HSE12s+SOC run on Na3Bi (trisodium bismuthide) in No. 165, (10-11) surface plane, 10.3 Å film (remark: doubtful: it includes the strain energy of another functional's geometry) finished: surface energy = 0.41 J/m^2
PBEsol+DMFT run on NiVSi(010) surface in No. 62, 7.0 Å film finished: largest lasting magnetic moment of any d shell in the paramagnetic regime = 1.556 μ_B, largest instantaneous d-shell magnetic moment = 2.431 μ_B, m*/m_band = 2.134